Computed values

We ran r2SCAN+rVV10, for the best-conducting or the mean polarisation on Ba4Sn2Bi5 (space group P2/m, monoclinic) and found that its first plasmon energy E_p (best-conducting or mean polarisation) is 10.43 eV.

When ScZrN2 (space group R-3m, rhombohedral) (spin-orbit: if heavy) is calculated with isotropic Eliashberg theory in r2SCAN, the isotropic Eliashberg T_c (r2SCAN, SOC-corrected where applicable) is 4.3 K.

We ran r²SCAN on YCoGa2 (space group Cmcm, orthorhombic) and found that its density is 6.92 g/cm^3, its energy relative to competing phases is 77 meV per atom and its DOS at the Fermi level is 0.56 per eV per atom.

We ran HSE06 with spin-orbit coupling where it matters, averaged at 300 K, over all directions on AgAl3As2Te2 (space group P-4m2, tetragonal) and found that its ⟨m_h*⟩ (HSE06) is 0.66 m_e.

We ran r2SCAN, for the best-conducting or the mean polarisation on L10 MnGa (space group P4/mmm) (wavelength: 633, thickness: 10) (remark: above a zero of ε1 at 3.60 eV that is too damped to count) and found that its first plasmon energy E_p (best-conducting or mean polarisation) is 16.64 eV.

When BaC4O4 (space group I4/mcm, tetragonal) is calculated with r2SCAN+rVV10, the G is 20 GPa and the Young modulus is 53 GPa.

When HfTa2C3 (space group Immm, orthorhombic) is calculated with r²SCAN, the calculated band gap E_g is 0.00 eV.

When CaCuSF (space group P4/nmm, tetragonal) is calculated with r²SCAN, the ε_∞ (r2SCAN) is 5.14.

We ran the Boltzmann equation for a metal (on r2SCAN's electron-phonon coupling, with PBEsol's spin-orbit correction) on Cu2HfIn (space group Fm-3m, cubic) and found that its electronic mean free path ℓ at T = 300 K from r²SCAN, with any spin–orbit coupling correction included is 9.8 nm, its phonon contribution to the electrical resistivity at 300 K at the r2SCAN level, with any spin-orbit coupling (SOC) correction included is 13.01 micro-ohm cm, its electrical resistivity of a square nanowire 8 nm wide at 300 K (r2SCAN, with any SOC correction) is 23.6 micro-ohm cm, its Drude relaxation time at 300 K (r2SCAN, with any spin-orbit correction) is 12.1 fs, its ρ_max/ρ_min over directions (r2SCAN, SOC-corrected where applicable) is 1.00 and its r2SCAN electron-phonon resistivity at 300 K in the lowest-resistivity direction, including any SOC correction is 13.01 micro-ohm cm.

When Y4Sb3Te (space group Pmmm, orthorhombic) is calculated with r2SCAN+rVV10, the net magnetization is 0.00 μB per atom.

When CrMnB2 (space group Amm2, orthorhombic) is calculated with GGA-PBEsol, the formation energy per atom is -0.53 eV atom⁻¹.

When LiTl4F5 (space group I4/m, tetragonal) is calculated with r²SCAN, the density is 8.38 g/cm^3, the energy relative to competing phases is 11 meV per atom and the cohesive energy per atom is 3.56 eV atom⁻¹.